Calculated properties

| compound | case | theory | result |
|---|---|---|---|
| AuCu$_5$ | (10-10) slab, approximately 12 Å in thickness, {11-20}-oriented in the parent hexagonal frame, nickel in place of the outermost copper | HSE06 | electronic DOS in a window of about ±0.2 eV centered on the Fermi energy 0.219 states/eV per atom; spin polarization near E$_F$ -4.55 %; maximum local spin moment 1.012 μB |
| Y$_3$Co$_2$ | (0001) slab, thickness of about 12 Å, with substitution of the outermost Y by La | HSE06 | electronic DOS in a window of about ±0.2 eV centered on the Fermi energy 0.480 states/eV per atom |